Calculated properties

| compound | symmetry | functional | remark | formation energy [eV per atom] |
|---|---|---|---|---|
| YSiNO2 | Imma | TM | doubtful: it includes the strain energy of another functional's geometry | -2.50 |
| ReNi4 | I4/m | optB86b-vdW | - | -0.07 |